{"compound": "α-cristobalite SiO2(101) with 4.9 NH2 per nm²", "system": "band of the scissor of NH2 bonded to Hf and Si (one mode per cell) at the reacting site after the step N-H* + Hf(NEtMe)4 → N-Hf(NEtMe)3* + HNEtMe, 1.6 nm² cell", "method": "rev-vdW-DF2", "remark": "not checked against measurements; one of several forms of this termination; the product may have lower forms", "infrared intensity (per cell, field normal to the surface) [km/mol]": 7.4}
{"compound": "adsorbate-free Si(001)-(2x1)", "system": "band of the Si-C stretch of CH3 bonded to Si (mixed with the wag of SiH2 bonded to C and Ge; one mode per cell) at the reacting site after the step SiH3CH3(g) → SiH2CH3* + H* (at neighbouring atoms of two dimers in one row (bare Si and bare Ge)), computational cell 2.4 nm² in area", "method": "GGA-PBEsol", "remark": "not checked against measurements; the product may have lower forms", "infrared intensity (per cell, field normal to the surface) [km/mol]": 5.9}
{"compound": "NH₂/NH-terminated β-Si₃N₄(0001) (6.0 NH₂ nm⁻², 6.0 NH nm⁻²)", "system": "band of the twist of CH2 bonded to C and Si (mixed with the rock of CH3 bonded to C; the higher in wavenumber of 2 such; one mode per cell) at the reacting site after the step N-H* + Si(nPr)Cl3 → N-Si(nPr)Cl2* + HCl, computational cell 1.5 nm² in area", "method": "GGA-PBEsol", "remark": "not checked against measurements; the product may have lower forms", "infrared intensity (per cell, field normal to the surface) [km/mol]": 1.3}